First-principles data

Q: What does r²SCAN on r²SCAN+rVV10 geometries give for a free-standing rutile (P42/mnm) TiO₂(101) slab with 6 cation layers (2×1 cell, with 2 × (O replaced by 2 F) on each face per 50 Å² cell) (remark: not checked against measurements; these methods wrongly put other TiO2 phases below rutile)?
A: The energy relative to the bulk rutile (P42/mnm) phase and free HF and H2O at 0 K is -22.2 meV per cation.